First-principles data

HSE06 predicts that Sn substituting for Tl in Hf2TlC [P63/mmc] (1 in 8) has a ΔE_sub of -0.63 eV.

r2SCAN+rVV10 predicts that the point defect C_{S} in tin disulfide [#141] (site fraction 1/16) has a ΔE_sub of 5.51 eV.

PBEsol+DMFT gives Fe2RuCo5Ni2 [Cm] a calculated band gap of 0.00 eV.

MACE-MPA-0 (machine-learned potential) gives CaLa5 [P4/mmm] (remark: without LO-TO splitting) a top zone-centre optical mode of 135 cm-1.

MACE-MPA-0+D3(BJ) (machine-learned potential) gives Ba3SrCu4O6 [#1] a polycrystalline shear wave velocity of 1.799 km s⁻¹ and a Debye temperature derived from elastic moduli of 220.3 K.

LDA gives Ca substituting for Mg (site 2 of 2) in MgS [Pmmn] (1 in 24) (remark: doubtful: it includes the strain energy of another functional's geometry) a ΔE_sub of -0.93 eV.

PBEsol gives the neutral point defect V_{C} in Mn2AuC [#194] (periodic cell with 32 atoms) a DOS near EF (about ±0.4 eV) of 0.715 states/eV per atom, a spin polarization P close to the Fermi level of -2.97 %, a M_tot per cell of 39.43 Bohr magnetons and a highest spin moment of any atom of 2.663 Bohr magnetons.

PET-OMat-S (machine-learned potential) gives Ti2Cu3Si [P63/mmc] a GH of 76.10 GPa, a Hill Young's modulus EH of 192.7 GPa, an elastic stiffness c11 of 239.6 GPa, an elastic stiffness c12 of 83.30 GPa, an elastic stiffness c13 of 85.94 GPa and an elastic stiffness c33 of 245.0 GPa.